DFT results

PBEsol ΔSCF on r²SCAN+rVV10 geometries run on a-InGaZnO₄ with OH coverage of 6.9 nm⁻², Si atom (in SiH3; bonded to 3 H, and to O of the surface) of the adsorbed product of the step O-H* + SiH3(NiPr2) → O-SiH3* + HNiPr2, adsorption density 0.86 nm⁻² (remark: not checked against measurements; one small patch, and a learned potential made the glass; the surface is metastable, as it has a lower form; the product may have lower forms) finished: core-level Si 2p3/2 binding-energy shift (relative to Si bonded to 3 H and N in gaseous SiH3(NiPr2)) = -0.48 eV